Computed values

| Compound | Symmetry | Method | Heat of formation [eV atom⁻¹] |
|---|---|---|---|
| BBeZr | No. 194 | r2SCAN | -0.63 |